| crystal | space group | case | method | remark | E_f [eV] |
|---|---|---|---|---|---|
| VMoN2 | P-3m1, trigonal | Mo_V× center, 36-atom supercell, elemental reference states | DFT (PBEsol) | - | 1.53 |
| B1 rubidium fluoride | - | Vac_F× center, supercell of 32 atoms, under rubidium-rich conditions | DFT (PBE) | - | 0.72 |
| Hf2Zr2C3 | R3m | neutral Hf vacancy (site 1 of 2), 28-atom cell, from the pure elements | WC | doubtful: it includes the strain energy of another functional's geometry | 8.33 |
| MgCd3Se2Te2 | Pm, monoclinic | Te_i× center, 32-atom supercell, elemental reference states | DFT (PBE) | doubtful: it includes the strain energy of another functional's geometry | 1.89 |
| MgCu2 | Fd-3m, cubic | Mg_Cu× center, supercell of 24 atoms, under copper-rich conditions | DFT (PBEsol) | - | 0.92 |
| W2GeSi3 | Amm2, orthorhombic | Vac_Si× center (next to 5 Si and 5 W), 36-atom supercell, elemental reference states | DFT (PBE) | - | 2.33 |
| TiMoCo6 | P-6m2 | neutral Co vacancy (site 1 of 2), 24-atom cell, from the pure elements | r2SCAN+rVV10 | - | 2.05 |
| AgReO4 | I41/a | neutral Cu interstitial, 24-atom cell, from the pure elements | DFT (PBEsol) | - | 1.76 |
| BiSb5Se3Te6 | Cm, monoclinic | Cu_i× center, 45-atom supercell, elemental reference states | DFT-LDA | doubtful | 1.01 |
| 6H-SiC | P63mc | neutral C vacancy (site 2 of 3), 48-atom cell, Si-rich | DFT (PBE) | - | 3.53 |
| WMoTe4 | P21/m | neutral O interstitial, 24-atom cell, from the pure elements | rVV10 | - | -0.74 |
| 1T-TiTe2 | P-3m1 | neutral Te vacancy, 27-atom cell, Te-rich | vdW-DF-cx | doubtful: it includes the strain energy of another functional's geometry | 2.56 |
| Li6Cl5Br | P2/m, monoclinic | Vac_Li× center (site 4 of 4), 24-atom supercell, elemental reference states | DFT (PBEsol) | - | 4.55 |
| WTiO4 | P-421m, tetragonal | Ti_W× center, 24-atom supercell, elemental reference states | PET-OMAD-S (machine-learned potential) | - | -3.59 |
| PtPdTe2Se2 | Pm, monoclinic | Se_Pd× center, 24-atom supercell, elemental reference states | DFT (PBE) | doubtful: it includes the strain energy of another functional's geometry | 1.31 |
| TaNbN2 | Pm, monoclinic | Vac_Ta× center (site 3 of 3), 24-atom supercell, elemental reference states | PET-MAD-S 1.6 (machine-learned potential) | - | 3.90 |